First-principles data

Zr5BSn3 in P63/mcm by r2SCAN meta-GGA -> lattice constant a 8.552 Å, lattice constant c 5.831 Å, density 7.401 g/cm³, mean distance to the nearest neighbour 2.722 Å, shortest distance from Sn to its first shell of neighbours 2.967 Å, longest distance from Sn to its first shell of neighbours 3.711 Å
Pb2ZrSnO6 in Pmm2, -1% biaxial strain in the (001) plane by HSE06 hybrid DFT -> lattice constant a 4.085 Å, lattice constant b 5.747 Å, lattice constant c 5.952 Å, density 8.559 g/cm³, mean distance to the nearest neighbour 2.093 Å, shortest distance from Sn to its first shell of neighbours 2.006 Å
Mg<sub>2</sub>CdZn<sub>2</sub>Se<sub>5</sub> in No. 119 by HSE06 hybrid DFT -> lattice constant a 4.153 Å, lattice constant c 29.55 Å, density 4.474 g/cm³, mean distance to the nearest neighbour 2.533 Å, shortest distance from Mg to its first shell of neighbours 2.559 Å, longest distance from Mg to its first shell of neighbours 2.566 Å
MgCdHg2Se4 in P3m1 by r2SCAN meta-GGA -> lattice constant a 4.332 Å, lattice constant c 28.20 Å, density 6.189 g/cm³, mean distance to the nearest neighbour 2.639 Å, shortest distance from Mg to its first shell of neighbours 2.577 Å, longest distance from Mg to its first shell of neighbours 2.609 Å
CaFeOTe in No. 11 by r2SCAN meta-GGA -> lattice constant a 4.090 Å, lattice constant b 6.147 Å, lattice constant c 6.836 Å, density 4.851 g/cm³, mean distance to the nearest neighbour 2.299 Å, β of the conventional cell 107.4 °
PdAgCuS4 in Imma, at 3 GPa by r2SCAN meta-GGA -> lattice constant a 6.617 Å, lattice constant b 7.017 Å, lattice constant c 10.87 Å, density 5.344 g/cm³, mean distance to the nearest neighbour 2.333 Å, shortest distance from Ag to its first shell of neighbours 2.410 Å
TiCo<sub>4</sub>Cu in No. 216 by DFT (PBEsol) -> lattice constant a 6.501 Å, density 8.391 g/cm³, mean distance to the nearest neighbour 2.426 Å
Pb<sub>2</sub>TiO<sub>4</sub> in No. 139, pressure: 6 GPa by HSE06 hybrid DFT -> lattice constant a 3.848 Å, lattice constant c 12.69 Å, density 9.300 g/cm³, mean distance to the nearest neighbour 2.095 Å, shortest distance from O to its first shell of neighbours 1.924 Å, longest distance from O to its first shell of neighbours 1.973 Å
CuCd<sub>2</sub>GaSe<sub>4</sub> in No. 31 by r2SCAN meta-GGA -> lattice constant a 8.222 Å, lattice constant b 7.210 Å, lattice constant c 6.810 Å, density 5.545 g/cm³, mean distance to the nearest neighbour 2.479 Å
C<sub>4</sub>H<sub>11</sub>NO<sub>2</sub>Te in No. 31, pressure: 6 GPa by r2SCAN+D3(BJ) -> lattice constant a 7.858 Å, lattice constant b 6.539 Å, lattice constant c 5.284 Å, density 2.847 g/cm³, mean distance to the nearest neighbour 1.211 Å, shortest distance from H to its first shell of neighbours 1.026 Å
InGa<sub>6</sub>P<sub>4</sub>Sb<sub>3</sub> in No. 8, uniaxially strained by +1% along [010] by r2SCAN meta-GGA -> lattice constant a 13.65 Å, lattice constant b 4.132 Å, lattice constant c 12.20 Å, density 4.956 g/cm³, mean distance to the nearest neighbour 2.437 Å, shortest distance from P to its first shell of neighbours 2.352 Å
C<sub>18</sub>H<sub>15</sub>BrF<sub>3</sub>NO in No. 1 by r2SCAN+D3(BJ) -> lattice constant a 4.950 Å, lattice constant b 8.166 Å, lattice constant c 10.29 Å, density 1.660 g/cm³, mean distance to the nearest neighbour 1.160 Å
ScTaCoSi2 in C2/m, -1% biaxial strain in the (010) plane by r2SCAN meta-GGA -> lattice constant a 9.406 Å, lattice constant b 3.911 Å, lattice constant c 9.014 Å, density 7.795 g/cm³, mean distance to the nearest neighbour 2.395 Å, shortest distance from Sc to its first shell of neighbours 2.622 Å
In3Al2BP6 in P3m1 by r2SCAN meta-GGA -> lattice constant a 3.926 Å, lattice constant c 19.42 Å, density 3.811 g/cm³, mean distance to the nearest neighbour 2.329 Å, shortest distance from B to its first shell of neighbours 1.938 Å, longest distance from B to its first shell of neighbours 1.938 Å
Cu2NI in P-6m2 by DFT (PBEsol) -> lattice constant a 3.819 Å, lattice constant c 16.87 Å, density 6.265 g/cm³, mean distance to the nearest neighbour 2.071 Å
Fe<sub>2</sub>CoMn<sub>3</sub> in No. 10, (010)-plane biaxial strain: -1.5% by DFT (PBEsol) -> lattice constant a 4.168 Å, lattice constant b 2.442 Å, lattice constant c 5.871 Å, density 9.320 g/cm³, mean distance to the nearest neighbour 2.384 Å, shortest distance from Co to its first shell of neighbours 2.395 Å